Computed values

crystal; case; functional; remark; E(+3/+1) - E_VBM [eV]; E_CBM - E(+3/+1) [eV]; E(+1/0) - E_VBM [eV]; E_CBM - E(+1/0) [eV]; E(0/−1) - E_VBM [eV]; E_CBM - E(0/−1) [eV]
zinc-blende gallium(III) phosphide; phosphorus interstitial (Pᵢ); hybrid DFT (HSE06); further charges may be stable; 0.14; 2.13; 0.75; 1.51; 1.40; 0.86